DFT results

According to r2SCAN, Pd17La2 (#166) has a field gradient Vzz (La) of 4.13 ×10²¹ V/m², a field gradient's asymmetry (La) of 0.00, a quadrupole coupling size (La) of 20.5 MHz and a highest NQR line (La) of 4.40 MHz.
According to r2SCAN, Ru3AgO12 (#161) has a Curie temperature of 36 K, a mean field temperature of 65 K, a Curie Weiss temperature of 65 K, a magnon bandwidth of 145 meV, a spin wave stiffness of 274 meV Å² and an exchange stiffness of 0.32 pJ/m.